Computed values

We ran r²SCAN+rVV10 on As2TeS2 [#12] and found that its magnetic moment per atom is 0.00 Bohr magnetons per atom. When NdGaSb2 [I-42d] is calculated with r2SCAN meta-GGA (remark: 4f moments left out), the magnetic moment per atom is 0.00 Bohr magnetons per atom.